[r2SCAN+rVV10] hydroxyl-covered monoclinic HfO2(-111) with OH densities of 2.3 nm⁻² (terminal) and 2.3 nm⁻² (bridging), surface O atom (bonded to 3 Hf, and to W of the adsorbate; 1.1 Å below the adsorbate-free surface's top heavy atom) beside the adsorbed product of the step O-H* + WF6 → O-WF5* + HF, coverage 0.76 per nm² (remark: the product may have lower forms): minimum bond distance r_min(O–Hf) = 2.24 angstrom, longest O-Hf bond distance = 2.41 angstrom, r(O_surf–W_ads) = 1.98 angstrom